{"formula": "amorphous SiO2 with 4.1 OH per nm²", "case": "reaction O-H* + Ru(tmm)(CO)3 → O-Ru(CO)3(tmm·H)* (Ru(tmm)(CO)3 = tricarbonyl(trimethylenemethane)ruthenium) at a full inhibitor layer of CF3COOH (bound by CF3COOH + OH* → C2O2F3* + H2O; 3.4 per nm²), less one molecule per cell,, 1.45 nm² cell, gas at 10 Pa", "xc": "transition-state theory on HSE06-D3(BJ)//r²SCAN+rVV10", "remark": "not checked against measurements; from a constrained structure, not a true saddle; one patch of a glass that a learned potential made; the product can fall back, so it assumes a further step that takes 1 s; the slab has a lower form; with estimated vibrations", "log₁₀ of the net reaction rate per surface site (s⁻¹) at 150 °C, side reactions ignored": -13.4, "log₁₀ of the net reaction rate per surface site (s⁻¹) at 250 °C, side reactions ignored": -13.6, "log₁₀ of the net reaction rate per surface site (s⁻¹) at 350 °C, side reactions ignored": -13.7}
{"formula": "bare W(110)", "case": "reaction Hf(NEtMe)4 → Hf(NEtMe)3* + NEtMe* (Hf(NEtMe)4 = tetrakis(ethylmethylamido)hafnium) at a full inhibitor layer of 3-hexyne (bound by hexyne → C6H9* + ½ H2; 3.4 per nm²), 1.48 nm² cell, gas at 10 Pa", "xc": "transition-state theory on optB88-vdW//r²SCAN+rVV10", "remark": "not checked against measurements; from a constrained structure, not a true saddle; the final products' energy is unknown; with estimated vibrations", "log₁₀ of the net reaction rate per surface site (s⁻¹) at 150 °C, side reactions ignored": -63.8, "log₁₀ of the net reaction rate per surface site (s⁻¹) at 250 °C, side reactions ignored": -53.0, "log₁₀ of the net reaction rate per surface site (s⁻¹) at 350 °C, side reactions ignored": -45.6}
{"formula": "bare TiN(100) surface", "case": "reaction RuCp2 → C10H9Ru* + H* (by C-H scission, with the H going to the surface's N; RuCp2 = bis(cyclopentadienyl)ruthenium) at a full inhibitor layer of aniline (bound by aniline → C6H6N* + ½ H2; 4.5 per nm²), less one molecule per cell,, 1.78 nm² cell, gas at 10 Pa", "xc": "transition-state theory on optB88-vdW//r²SCAN+rVV10", "remark": "not checked against measurements; the product can fall back, so it assumes a further step that takes 1 s; with estimated vibrations", "log₁₀ of the net reaction rate per surface site (s⁻¹) at 150 °C, side reactions ignored": -27.2, "log₁₀ of the net reaction rate per surface site (s⁻¹) at 250 °C, side reactions ignored": -22.0, "log₁₀ of the net reaction rate per surface site (s⁻¹) at 350 °C, side reactions ignored": -19.4}
{"formula": "amorphous Al2O3 film surface with an areal OH density of 7.2/nm²", "case": "reaction OH* + EtSH → SEt* + H2O (EtSH = ethanethiol), 1.11 nm² cell, gas at 10 Pa", "xc": "transition-state theory on HSE06-D3(BJ)//r²SCAN+rVV10", "remark": "r2SCAN+rVV10 missed its lab check on sticking probabilities; an unconfirmed saddle; one patch of a glass that a learned potential made; other bonds change too; the slab has a lower form; with estimated vibrations", "log₁₀ of the net reaction rate per surface site (s⁻¹) at 150 °C, side reactions ignored": -6.6, "log₁₀ of the net reaction rate per surface site (s⁻¹) at 250 °C, side reactions ignored": -4.7, "log₁₀ of the net reaction rate per surface site (s⁻¹) at 350 °C, side reactions ignored": -3.5, "log₁₀ of the net reaction rate per surface site (s⁻¹) at 450 °C, side reactions ignored": -2.6}
{"formula": "amorphous HfO2 film surface with an areal OH density of 6.7/nm²", "case": "reaction [C4H9O3P]H* + Hf(NMe2)4 → [C4H9O3P]Hf(NMe2)3* + HNMe2 (Hf(NMe2)4 = tetrakis(dimethylamido)hafnium) at a full inhibitor layer of butylphosphonic acid (bound by BuPO3H2 + OH* → PC4H10O3* + H2O; 3.3 per nm²), less one molecule per cell,, 1.19 nm² cell, gas at 10 Pa", "xc": "transition-state theory on optB88-vdW//r²SCAN+rVV10", "remark": "not checked against measurements; from a constrained structure, not a true saddle; one patch of a glass that a learned potential made; the top may be a constrained point on the way into the layer; the true top may be higher; with estimated vibrations", "log₁₀ of the net reaction rate per surface site (s⁻¹) at 150 °C, side reactions ignored": 1.4, "log₁₀ of the net reaction rate per surface site (s⁻¹) at 250 °C, side reactions ignored": 0.2, "log₁₀ of the net reaction rate per surface site (s⁻¹) at 350 °C, side reactions ignored": -0.9}
{"formula": "amorphous Si3N4 with 4.3 NH2 and 4.3 NH per nm²", "case": "reaction N-H* + MoCl5 → N-MoCl4* + HCl at a full inhibitor layer of benzoic acid (bound by PhCOOH + NH2* → C7H5O2* + NH3; 4.3 per nm²), 1.16 nm² cell, gas at 10 Pa", "xc": "transition-state theory on rev-vdW-DF2//r²SCAN+rVV10", "remark": "not checked against measurements; a higher saddle may lie on the way; an unconfirmed saddle; its edge-sharing tetrahedra may be unusually reactive; one patch of a glass that a learned potential made; the by-product is still bonded; the slab has a lower form; with estimated vibrations", "log₁₀ of the net reaction rate per surface site (s⁻¹) at 250 °C, side reactions ignored": -22.3, "log₁₀ of the net reaction rate per surface site (s⁻¹) at 400 °C, side reactions ignored": -17.8, "log₁₀ of the net reaction rate per surface site (s⁻¹) at 550 °C, side reactions ignored": -14.9}
{"formula": "clean Ru(0001)", "case": "reaction AcOH → OAc* + H* (by O-H scission; AcOH = acetic acid), 1.01 nm² cell, gas at 10 Pa", "xc": "transition-state theory on optB88-vdW//r²SCAN+rVV10", "remark": "r2SCAN+rVV10 missed its lab check on sticking probabilities; assumes that the H is carried off; with estimated vibrations", "log₁₀ of the net reaction rate per surface site (s⁻¹) at 150 °C, side reactions ignored": 4.5, "log₁₀ of the net reaction rate per surface site (s⁻¹) at 250 °C, side reactions ignored": 4.5, "log₁₀ of the net reaction rate per surface site (s⁻¹) at 350 °C, side reactions ignored": 4.4, "log₁₀ of the net reaction rate per surface site (s⁻¹) at 450 °C, side reactions ignored": 4.3}